Computed values

According to PET-OMat-S+D3(BJ) (machine-learned potential), CuBiS2 (Pnma) (-0.8% uniaxial strain along [001]) has an E<sub>strained</sub> − E<sub>unstrained</sub> of 0.231 meV/atom and an axial stress under uniaxial loading (tensile positive) of -0.441 GPa.
At the GGA-PBEsol level, tetragonal TaMoRu3Co3 (P4mm) shows a c<sub>33</sub> of 429.1 GPa, a c<sub>44</sub> of 197.4 GPa, an isotropic Poisson ratio (VRH) of 0.277, a polycrystalline longitudinal sound velocity of 6.380 km s⁻¹, a speed of sound (shear waves, polycrystal) of 3.542 km s⁻¹ and a Debye temperature from elastic constants of 502.6 K.
According to r²SCAN, monoclinic Ga2SeTeS (Cc) has a one-third of the trace of the high-frequency dielectric tensor of 7.133 and a static refractive index n(0) averaged over directions of 2.671.
At the DFT-LDA level, InNiSn (F-43m) shows an electronic DOS in a window of about ±0.2 eV centered on the Fermi energy of 0.354 states/eV per atom and an average band velocity magnitude at E<sub>F</sub> of 9.570 10⁵ m/s.
At the r²SCAN+D3(BJ) level, CoRh<sub>3</sub>O<sub>8</sub> (R-3m) (remark: doubtful: the cell and its end members may not have kept one structure) shows a mixing energy relative to CoO<sub>2</sub> and RhO<sub>2</sub> in the R-3m structure of 12.46 meV/atom.
According to GGA-PBEsol, La<sub>4</sub>S<sub>2</sub>TeSeH<sub>4</sub> (C2/m) (+2.4% biaxial strain in the (001) plane, other dimensions held) has a computed minimum direct band gap of 1.899 eV.
According to M06-SX, PdO<sub>2</sub> (P6<sub>3</sub>mc) (+0.5% biaxial strain in the (0001) plane) has a computed minimum direct band gap of 3.408 eV.
At the PET-MAD-S 1.6 (machine-learned potential) level, ordered Cd<sub>0.6</sub>Hg<sub>0.4</sub>S<sub>0.8</sub>Te<sub>0.2</sub> (Imm2) (remark: without LO-TO splitting) shows a highest optical phonon frequency at Γ of 265 cm^-1.